Within GGA-PBEsol, Al1 Cu2 Hf1 (P6<sub>3</sub>/mmc, No. 194) is found to have a density of states within about 0.4 eV of the Fermi energy of 0.355 states/eV per atom.
Within r²SCAN, bromine substituting for oxygen (site 3 of 3) in Ba3 La4 O9 (R3, No. 146) (substituted fraction x = 1/18) is found to have a lattice parameter a of 6.437 angstrom, a c of 27.46 angstrom, an average nearest-neighbor distance at the 4-coordinate dopant site of 3.147 angstrom and a change in cell volume per atom of 3.300 %.